| Compound | System | Functional | Remark | Excess energy of the equally strained parent bulk over the zero-strain bulk monoclinic polymorph (P21/c) [meV per cation] |
|---|---|---|---|---|
| slab model of the antipolar orthorhombic Pbca HfO2 (100) surface (free-standing, 6 cation layers) | indexed on a 10.0 × 5.2 × 5.0 Å cell, at +3% biaxial strain, bare | HSE06 on r2SCAN+rVV10 geometries | not checked against measurements | 139.4 |
| a free-standing (101) film of 8 cation layers cut from polar orthorhombic (Pca21) ZrO2 | polar axis c, at -3% biaxial strain, bare, faces named by its polarization as cut | LDA on r2SCAN+rVV10 geometries | not checked against measurements | 69.0 |